First-principles data

BiSb3Se2Te4 (Cm), sheet, 2 layers
functional: PBE+D3(BJ)
hole mass (harmonic mean over directions): 0.292 m_e

WMo2S6 (Cm), sheet, 1 monolayer
functional: PBE
hole mass (harmonic mean over directions): 0.569 m_e

Hf2SnSiO8 (Immm)
functional: SCAN
hole mass (harmonic mean over directions): 1.629 m_e

MgZnCd2O4 (Amm2)
functional: PBE
hole mass (harmonic mean over directions): 0.305 m_e